[r²SCAN+rVV10] a-SiCN:H with 39 at.% H (modeled as Si36N22C28H54), reaction Si-C + H2O → Si-OH + H-C of one molecule with one Si-C bond, at one 1.92 Å bond picked for a low transition state, with the attacked Si bonded to 2 N and 2 C, and the leaving C to 1 H and 3 Si at angles of 93°, 102° and 146° to the bond, before the molecule comes (remark: the glass is a bond-switching model): atoms-in-molecules (AIM) charge on the Si undergoing attack = 2.87 e, atoms-in-molecules (AIM) net charge of the leaving carbon = -2.11 e
[DD-PBE0 on r²SCAN geometries] added Ir atom in a-HfO2, εF = Eg/2, referenced to the VBM (remark: not checked against measurements; a learned potential made the glass): energetically favored charge state = 1 e
[DFT (r2SCAN)] a-InGaZnO4 model prepared by cooling at 270 K/ps, In atom (bonded to 5 O; to 6 O without the defect; 2.32 Å from the defect) at an O vacancy (charge 0; the missing O was bonded to 1 In and 2 Ga; nearest metals Ga at 1.4 Å, Ga at 1.5 Å, In at 2.3 Å, In at 3.3 Å and In at 3.7 Å) (remark: such values missed their lab check, which had only other elements; a learned potential made the glass; includes a lasting rearrangement of the glass; the sign means little, as η is near 1): C_Q(¹¹⁵In) = 129 MHz, EFG asymmetry parameter η = 0.97
[RPBE + a Boltzmann size-effect model] L21 Ni2ZrAl, (001) surface orientation, in-plane transport direction orthogonal to [110], no grain boundaries, purely diffuse surface scattering (remark: not checked against measurements; its bulk resistivity comes from a calculation that missed its lab check; the lattice has imaginary phonons at 295 K in one or more functionals): thin-film resistivity at 295 K and 5 nm thickness = 64.2 μΩ-cm, thin-film resistivity at 295 K and 10 nm thickness = 61.7 μΩ-cm, thin-film resistivity at 295 K and 20 nm thickness = 60.5 μΩ-cm
[r²SCAN+rVV10] P42/nmc tetragonal HfO2, Al on 6.25% of cation sites, compensating O vacancies on 1.56% of O sites, epitaxially strained to the (001) plane of the polar phase at -1% biaxial strain, in its own lowest-energy orientation, single Hf30Al2O63 SQS (remark: not checked against measurements; the tetragonal cell is distorted, and is tetragonal only on average): orientationally averaged ε∞ = 4.63
[optB88-vdW//rev-vdW-DF2] reaction SiH3Cl(a) → SiH2Cl(a) + H(a) on IrSi(011), Si termination, b < a < c axis convention (remark: not checked against measurements): reaction energy at infinite separation of the adsorbed species = -1.39 eV
[PBE0-D3(BJ)] the gas-phase reaction SiH2Cl2 + NH3 → SiHCl2(NH2) + H2: imaginary frequency of the transition state (absolute value) = 1474 cm⁻¹, transition-state N-H bond length (bond being broken) = 1.245 Å, transition-state Si-H bond length (bond being broken) = 1.778 Å, transition-state H-H bond length (bond being formed) = 1.102 Å, internuclear distance of the partially formed Si-N bond in the activated complex = 1.839 Å
[DD-PBE0 on HSE06 geometries] hexagonal GaN, vacant N site neighboring Fe replacing Ga, charge +1, spin 5/2, about Cs symmetry, nucleus: Fe with 3 N at 1.93 to 1.94 Å, part of the defect and with the most spin: atomic spin population (Voronoi partitioning) = 4.003 electrons
[CCSD(T)//ωB97X-D3(BJ)] electron-induced dipolar dissociation of gaseous C2F5CN into F⁻ and CF2CF2CN⁺, parent molecule: pentafluoropropionitrile (remark: not checked against measurements): thermodynamic threshold energy at 0 K = 11.42 eV
[harmonic transition-state theory on rev-vdW-DF2] SiIN(C(CH3)(NCH3))(CH3)* → SiN(C(CH3)(NCH3))(CH3)* + I* on the Si-terminated CoSi2(111) surface (remark: this method missed its lab check on barriers): log10 of the forward rate coefficient in s⁻¹ at 200 °C = 5.6, log10 of the forward rate coefficient in s⁻¹ at 300 °C = 6.9, log10 of the forward rate coefficient in s⁻¹ at 400 °C = 7.8, log10 of the site-normalized backward rate constant in s⁻¹ at unit coverages, 300 °C = 3.0
[RPBE] single ruthenium adatom at a B step with a triangular microfacet on Ru(0001), with Mg in every third edge site (remark: the same calculation in r2SCAN+rVV10 missed its lab check on barriers; the adatom is metastable, as it's lower once it enters or rearranges the surface; functionals disagree on its spin; the added element's arrangement is assumed): hopping activation energy on the upper side of the step, on the terrace = 0.746 eV, barrier to adatom hopping along the ascending step edge, on the lower terrace side = 1.130 eV, step-down diffusion barrier via the hopping mechanism, relative to the upper-edge site = 0.777 eV, Ehrlich-Schwoebel (ES) barrier, hopping mechanism, as descent saddle minus terrace saddle = 0.198 eV, Ea for step descent by exchange (initial state at the upper step edge) = 0.536 eV, ΔEES for the exchange mechanism, ETS(descent) − ETS(terrace) = -0.043 eV
[rev-vdW-DF2] surface reaction BH2Cl_ads → BH2_ads + Cl_ads on single-crystal Mo(111) (remark: this method missed its lab check): forward activation barrier from the adsorbed reactant = 0.02 eV, ETS − E(gas-phase reactant) = -2.54 eV
[r²SCAN on r²SCAN+rVV10 geometries] pristine aluminum (111) substrate, C atom (in CF; bonded to F, and to 3 Al of the surface) of reacted CF2 (split into CF (on Al) and F (on Al)), adsorbate coverage of 0.91 per nm² (remark: other products may be lower): ground-state Bader charge of C = -1.28 e, Bader charge on C in the core-hole state, including the charge of the hole = -1.31 e, core-hole-induced increase in the adsorbate's Bader electron count (overestimates CT) = 0.77
[RPBE] Ti-doped Σ7(111) twist grain boundary in fcc Cu, 1.16 nm² per solute atom (remark: only its sign in r2SCAN was checked against measurements): solute-induced change in the work of separation per solute atom in the Rice-Wang model, solute staying where cleavage leaves it (negative = embrittling) = 0.53 eV
[LAK on r²SCAN geometries] a-InGaZnO (In:Ga:Zn = 1:1:4), In atom (bonded to 6 O; 2.72 Å from the defect) at interstitial H (charge -1; as a hydroxyl; nearest metals Ga at 2.5 Å, In at 2.5 Å, In at 2.6 Å, In at 2.7 Å and Zn at 2.8 Å) (remark: such values missed their lab check, which had only other elements; a learned potential made the glass; it may ionize in a larger cell; metals trap two of the electrons, and in HSE06 such forms are almost never as stable as charge +1; includes a lasting rearrangement of the glass): C_Q(¹¹⁵In) = 164 MHz
[r²SCAN + a Boltzmann size-effect model] Rh in Fm-3m, (001) top surface, current in that plane and perpendicular to [110], single crystal with fully diffuse surfaces (remark: not checked against measurements): resistivity of a 5 nm wide square wire at 295 K = 9.97 μΩ-cm, resistivity of a 10 nm wide square wire at 295 K = 7.27 μΩ-cm, resistivity of a 20 nm wide square wire at 295 K = 5.87 μΩ-cm